Simulation summary

crystal; symmetry; case; theory; remark; result
alpha-aluminum(III) oxide; R-3c; As_Al, charge -1, spin 1/2, about C3 symmetry, nucleus: O with 4 Al at 1.87 to 1.99 Å, 2.9 Å from the atom with the most spin, mean of 3 alike; DD-PBE0 on HSE06 geometries; -; "¹⁷O isotropic hyperfine coupling constant -20.9 MHz; uniaxial hyperfine constant b of the oxygen-17 nucleus (A∥ = a + 2b) -3.67 MHz; electric quadrupole interaction constant eQV_zz/h of O-17 2.27 MHz; spin-up minus spin-down electron count in the atom's Voronoi cell 0.035 electrons"
rutile tin(IV) oxide; P4₂/mnm; nearest-neighbor Hᵢ–N_O pair, charge +1, spin 1/2, about Cs symmetry, nucleus: O with 3 Sn at 2.05 to 2.09 Å, 2.9 Å from the atom with the most spin, mean of 2 alike; r2SCAN on HSE06 geometries; "a lower, rearranged state exists; in a test radical the isotropic part was over 25% off the all-electron value"; "¹⁷O isotropic hyperfine coupling constant -2.77 MHz; uniaxial hyperfine constant b of the oxygen-17 nucleus (A∥ = a + 2b) -3.26 MHz"
Co at the Σ7 (0001) twist grain boundary in hcp Ru; -; substituting for Ru, 2.26 solute atoms per nm²; r2SCAN + Landauer transport; "this method missed its lab check on pure metals' clean boundaries; what a magnetic solute adds depends strongly on the functional; the functionals differ on the solute's moment; may not be converged"; "ΔRA relative to the clean boundary 0.016 fΩ m²; ASR (area-specific resistance) 0.643 fΩ m²; mean electron reflection probability 52.0 %; specific Landauer conductance (per unit area) 0.8088 ×10¹⁵ S/m²"
amorphous indium gallium oxide with an atomic In:Ga ratio of 1:2; -; "Ga atom (bonded to 5 O; 3.54 Å from the defect) at an O vacancy (charge +2; the missing O was bonded to 1 In and 2 Ga; nearest metals In at 1.9 Å, Ga at 2.0 Å, Ga at 2.1 Å, In at 3.3 Å and In at 3.4 Å)"; LAK on r2SCAN geometries; "such values missed their lab check; a learned potential made the glass; includes a lasting rearrangement of the glass; the sign means little, as η is near 1"; NQCC C_Q for Ga-71 -27.3 MHz
4H-carborundum; -; Ga_C, 4H structure, defect on C_h with net charge +1 and 2 unpaired electrons, carrier scattering not included, mean over crystal directions; HSE06 (partly with r2SCAN force constants) + T-matrix and Boltzmann transport; "the same calculation in r2SCAN missed its lab check on dopants that give free carriers; the defect's scattering is probably a little low; leaves out scattering by the defect's spin or reorientation; rough, as it's largely extrapolated to long waves; from a small supercell, whose images affect the defect strongly"; phonon heat conductivity for 1 × 10²¹ defects per cubic centimeter at 300 K 51.6 W m-1 K-1
C₂H₄ + O → CH₂CH + OH reaction with all species adsorbed on W(110); -; -; optB88-vdW//rev-vdW-DF2; the same calculation in rev-vdW-DF2 missed its lab check; activation energy relative to the separately adsorbed reactants 1.49 eV
zinc telluride; -; Hᵢ, atoms exchanged with reservoirs of the pure elements; rev-vdW-DF2 with HSE06 band edges; not checked against measurements; "formation energy (E_F = E_g/2) 1.45 eV; defect charge state q (E_F at midgap) -1 e"
amorphous Si₃N₄ surface with 4.3 NH₂ nm⁻² and 4.3 NH nm⁻²; -; reaction N-H* + LaCp3 → N-La(C5H5)2* + CpH (LaCp3 = tris(cyclopentadienyl)lanthanum), 1.16 nm² periodic slab, gas held at 10 Pa; transition-state theory on rev-vdW-DF2//r2SCAN+rVV10; "this method missed its lab check on sticking probabilities; crowded by its periodic images; its edge-sharing tetrahedra may be unusually reactive; one patch of a glass that a learned potential made; the slab has a lower form"; "log10 of net reaction events per site per second at 150 °C, disregarding competing reactions 3.5; log10 of net reaction events per site per second at 250 °C, disregarding competing reactions 3.2; log10 of net reaction events per site per second at 350 °C, disregarding competing reactions 2.5; log10 of net reaction events per site per second at 450 °C, disregarding competing reactions 2.0"
amorphous In-Ga-Zn-O (In:Ga:Zn = 1:1:2); -; O atom (bonded to 2 In and 1 Zn at 1.91 to 2.26 Å), quenched sample no. 1, free of defects; r2SCAN with semicore states; "such values missed their lab check; a learned potential made the glass"; ¹⁷O C_Q 3.69 MHz
CrB-type calcium monosilicide; Cmcm; (101)-oriented single crystal, current direction [10-1], completely diffuse boundary scattering at the surfaces; r2SCAN + a Boltzmann size-effect model; "not checked against measurements; its bulk resistivity comes from a calculation that missed its lab check"; "ρ(295 K) of a square wire, w = h = 5 nm 81.7 μΩ·cm; ρ(295 K) of a square wire, w = h = 10 nm 57.2 μΩ·cm; ρ(295 K) of a square wire, w = h = 20 nm 44.7 μΩ·cm"
isolated neutral Se–Mo atom pair; -; lowest electronic state found, relative to the separated-atom limit; scalar-relativistic r2SCAN; not checked against measurements; "potential energy of interaction with the atoms 0.7 Å apart 671.1 eV; potential energy of interaction with the atoms 0.8 Å apart 413.7 eV; potential energy of interaction with the atoms 0.9 Å apart 264.3 eV; potential energy of interaction with the atoms 1 Å apart 170.7 eV; potential energy of interaction with the atoms 1.1 Å apart 110.5 eV; potential energy of interaction with the atoms 1.2 Å apart 71.70 eV"
amorphous InGaZnO₄ with a low mass density of 5.24 g cm⁻³; -; "Ga atom (bonded to 4 O; 3.85 Å from the defect) at an O vacancy (charge 0; the missing O was bonded to 2 Ga and 1 Zn; nearest metals Ga at 1.6 Å, Ga at 1.7 Å, Zn at 2.6 Å, Ga at 3.3 Å and Zn at 3.5 Å)"; r²SCAN; "not checked against measurements; a learned potential made the glass; with the core hole its sign may differ"; "initial-state Ga 1s core-level shift (CLS) from the mean Ga binding energy in the defect-free film 0.07 eV; initial-state gallium 1s core-electron binding energy minus that of the same atom without the defect 0.18 eV"
L12 Al3Sc; Pm-3m; r2SCAN structure; GGA-PBEsol; -; product of bulk resistivity and electron mean free path, ρ₀λ, for constant mean free path 13.1 ×10⁻¹⁶ Ω m²
nitrogen substituting for oxygen in amorphous gallium zinc oxide with Ga:Zn = 1:1; -; O site originally coordinated by Ga (1.91 Å) and three Zn (1.98, 2.00 and 2.02 Å); HISS; "a learned potential made the glass; not checked against measurements, and a related check on crystals missed; one site in one model"; "energy of reaction of ½N₂ with the oxygen vacancy of charge 0 to give a filled site of charge -1 (Fermi level at the bottom of the conduction band, negative if energetically favourable) -0.98 eV; energy of reaction of ½N₂ with the oxygen vacancy of charge +2 to give a filled site of charge -1 (Fermi level at the bottom of the conduction band, negative if energetically favourable) -0.70 eV"
amorphous In-Ga oxide (In:Ga = 1:5); -; Ga atom (bonded to 4 O at 1.85 to 1.87 Å), defect-free, quenched sample 1; HSE06 on r2SCAN geometries; "such values missed their lab check; a learned potential made the glass"; NQCC C_Q for Ga-71 -13.0 MHz
slab of Al₀.₂₅Ga₀.₇₅N with Si₃N₄-covered polar faces; -; "N atom (bonded to 3 Si at 1.71 to 1.83 Å; 6.3 Å from the defect's centre; 5.7 Å into the amorphous Si3N4 from the interface at the metal face (0001) of Al0.25Ga0.75N) at interstitial H (charge +1; 1.5 Å into the amorphous Si3N4 from the interface at the metal face (0001) of Al0.25Ga0.75N) in a stack"; PBEsol ΔSCF on HSE06 geometries; "atoms' shifts narrowly missed their lab check; one small model of the interface; includes this model's interface dipole"; "N 1s XPS peak shift towards higher binding energy from the mean peak position inside defect-free Al₀.₂₅Ga₀.₇₅N 0.39 eV; initial-state component of the N 1s binding-energy shift, referenced to the average peak position inside the pristine Al₀.₂₅Ga₀.₇₅N -0.15 eV; final-state contribution to the N 1s binding-energy shift relative to the mean line inside defect-free Al₀.₂₅Ga₀.₇₅N 0.54 eV"
Cl at the asymmetric 61.9° grain boundary (1 -5 5)/(-7 -1 1) (Σ17) in fluorite CoSi2; -; lowest-energy configuration found, 3.96 solute atoms/nm²; r²SCAN; "the solute changed the boundary's structure; a lower structure may exist"; "min. Cl-Si interatomic distance, d_min 2.17 Å; average net Bader charge per Cl solute atom -0.71 e; average Voronoi volume per Cl solute atom 18.8 Å³"
water-induced splitting of the Si–N linkage of Si(NH₂)F₂-NHSiH₃ (a molecular model of silicon nitride) in aqueous media; -; in neat water with 3 additional explicit waters, associative route; r2SCAN-D4/SMD//B3LYP-D4; this method missed its lab check; "ΔG of the reactant complex vs. separated reactants (25 °C) 16.6 kJ mol⁻¹; G_rel of the 1st TS (forming Si–O bond, 25 °C, zero at separated reactants) 32.0 kJ mol⁻¹; relative free energy ΔG of the adduct IM1 at 25 °C (separated reactants taken as zero) 16.4 kJ mol⁻¹; ΔG of TS2 vs. separated reactants (H transfer, 25 °C) 23.6 kJ mol⁻¹; ΔG(separated reactants → adduct Int2) at 25 °C 21.1 kJ mol⁻¹; Gibbs free energy change for forming the third intermediate (adduct) from the isolated reactants at 25 °C -40.7 kJ mol⁻¹"
amorphous In-Ga-Zn-O (In:Ga:Zn = 3:1:1); -; H on metal at an O vacancy holding one H (charge +1); LAK on r2SCAN geometries; "such values missed their lab check, which had only other elements; a learned potential made the glass; some sites include a lasting rearrangement of the glass"; "site-averaged ²H NMR quadrupolar coupling magnitude C_Q (12 sites) 0.054 MHz; lower end of the range of ²H C_Q magnitudes at 12 sites 0.016 MHz; highest absolute value of C_Q(²H) across 12 sites 0.085 MHz; site-to-site variation in the absolute ²H quadrupole coupling constant C_Q (1σ, 12 sites) 0.018 MHz; size of the quadrupole coupling C_Q of ²H (mean over the 3 sites where it's bonded to 2 In) 0.065 MHz; size of the quadrupole coupling C_Q of ²H (mean over the 4 sites where it's bonded to 1 In and 1 Ga) 0.054 MHz"
otherwise H-covered Si(001)-2×1 with rebonded SB steps; -; "reaction GeCl2(g) → GeCl2* (addition to dangling bonds; the Ge atom bridges the two sites) at the two atoms of the upper terrace's last dimer (bare Si and bare Si), 4.73 nm² cell"; transition-state theory on rev-vdW-DF2//r2SCAN+rVV10; "r2SCAN+rVV10 missed its lab check on barriers; a lower path may exist"; "common logarithm of the rate constant in s⁻¹ for the adsorbed reactant to cross the barrier at 400 °C 10.1; common logarithm of the rate constant in s⁻¹ for the adsorbed reactant to cross the barrier at 600 °C 10.7; common logarithm of the rate constant in s⁻¹ for the adsorbed reactant to cross the barrier at 800 °C 11.0; common logarithm of the rate constant in s⁻¹ for the adsorbed reactant to cross the barrier at 1000 °C 11.2"
moly disilicide; I4/mmm; self-supporting film (orientation (101), thickness 1.78 nm), 18-atomic-layer slab, Si-terminated on both sides, unrelaxed spacing of 0.99 Å to the subsurface Mo layer; PBEsol on rescaled r2SCAN geometries; -; electronic density of states at the Fermi energy, N(E_F) 0.312 states/(eV atom)
bare TiN(100); -; C atom (bonded to 2 O and C) of intact adsorbed acetic acid, coverage 0.86 per nm²; PBEsol ΔSCF on r2SCAN+rVV10 geometries; not checked against measurements; C 1s binding energy shift with respect to C bound to 2 O and another C in gaseous AcOH (adsorbate-free surface's work function added) -4.58 eV
SrTiO₃–BaTiO₃ perovskite superlattice with (001) orientation; -; 1 and 3 cation planes in turn, stress-free, space group Cm; GGA-PBEsol; not checked against measurements; calculated band gap 2.20 eV
Pt₂NiGe; Fmmm; r2SCAN-relaxed structure, a < b < c; HSE; -; "Sharvin conductance per unit area through the (001) plane 0.153 ×10¹⁵ S/m²; Sharvin conductance per unit area through the (100) plane 0.124 ×10¹⁵ S/m²; Sharvin conductance per unit area through the (010) plane 0.155 ×10¹⁵ S/m²; Sharvin conductance per unit area through the (110) plane 0.153 ×10¹⁵ S/m²; Sharvin conductance per unit area through the (101) plane 0.148 ×10¹⁵ S/m²; Sharvin conductance per unit area through the (011) plane 0.159 ×10¹⁵ S/m²"
HfCp2Cl2 adsorbed on bare β-Mo2N(001); -; adsorbed as the whole molecule, 0.69 per square nanometre; vdW-DF2; "the surface is metastable, as it has a lower form; at best metastable, as a reacted form is lower in r2SCAN+rVV10"; shortest bond length between an Cl atom of the adsorbate and an Mo atom of the surface 2.63 Å
reactant complex for MoCl₅ + cyclo[OSiH₂OSiH₂OSiH₂] → Mo(OSiH₂OSiH₂OSiH₂Cl)Cl₄ in the gas phase; -; "doublet; second reactant: a molecular model of a siloxane ring of three Si; surface modeled: silica"; PW6B95-D3(BJ)//ωB97X-D3(BJ); not checked against measurements; 298 K enthalpy referenced to the isolated reactants -46.8 kJ mol⁻¹
second intermediate in the aqueous cleavage of the Si-N bond of Si(NH2)3-NHSi(CH3)3 (a cluster model of SiCN) by HF with H3O⁺; -; "3 further explicit waters, etchant at 1 mol/L, its parts already together, associative path; at this point: adduct"; ωB97M-V/SMD//B3LYP-D4; -; "bond order (Wiberg) of the Si–N linkage to the departing fragment 0.71; IAO charge on the central Si atom 1.75 e; IAO partial charge of the leaving nitrogen atom -1.18 e"
the aqueous oxidation of the Ge-H bond of GeH(GeH3)2-H (a cluster model of germanium) by HO2⁻; -; 6 further explicit waters, etchant at 1 mol/L, one-step oxidation; LC-ωPBE-D3(BJ)/SMD//B3LYP-D4; "this method missed its lab check; the change with temperature is unreliable; ωB97M-V's barriers for Ge and SiGe are far above those from measured etch rates"; log10 of the per-bond transition state theory rate in s⁻¹ at 80 °C in 1 M etchant -11.4
bare RuAl (110) substrate; -; "surface Ru atom (bonded to 6 Al and 4 Ru, and to 2 C and Co of the adsorbate; 0.2 Å above the adsorbate-free surface's top heavy atom) beside intact adsorbed dicobalt hexacarbonyl tert-butylacetylene, at a coverage of 1.00/nm²"; RPBE ΔSCF on r2SCAN+rVV10 geometries; "its lab check passed, but had no case like this; at best metastable, as a reacted form is lower"; ΔBE(Ru 3d5/2) vs. the substrate peak 0.63 eV
(101)-oriented α-cristobalite SiO₂ with a single-silanol surface concentration of 4.9 × 10¹⁴ cm⁻²; -; "N atom (in C2H8NSi; bonded to H, C and Si; accepting an H bond from O, donating an H bond to O) of the adsorbed product of the step O-SiH2(NEt2)* → O-SiH2(NHEt)* + CH2=CH2 (earlier: SiH2(NEt2)2 binds at O-H and loses NEt2 as HNEt2), at a coverage of 0.61/nm²"; PBEsol ΔSCF on r2SCAN+rVV10 geometries; "not checked against measurements; the product may have lower forms"; core-level N 1s binding-energy shift (relative to N bonded to 2 C and Si in gaseous SiH2(NEt2)2) 0.76 eV
TaNiAs; Pnma; r2SCAN structure, axes b < a < c; GGA-PBEsol; -; "product of bulk resistivity and electron mean free path for current along a, with constant mean free path 44.3 ×10⁻¹⁶ Ω m²; product of bulk resistivity and electron mean free path for current along b, with constant mean free path 50.1 ×10⁻¹⁶ Ω m²; product of bulk resistivity and electron mean free path for current along c, with constant mean free path 49.5 ×10⁻¹⁶ Ω m²; resistivity × mean free path (constant MFP, based on direction-averaged conductivity) 47.8 ×10⁻¹⁶ Ω m²"
Al segregant at the coincidence interface between Mo(110) and β-Si₃N₄(0001); -; solute on the most open Mo site, one per 1.05 nm², 15:2 cell match, 19.5° rotation, Si₃N₄ strain 3.6% and 1.5%; r²SCAN; "not checked against measurements; an idealized interface, with no sites tried inside the Si3N4"; E_seg vs. substitutional solute in bulk Mo (E_seg < 0: segregation favored) -0.30 eV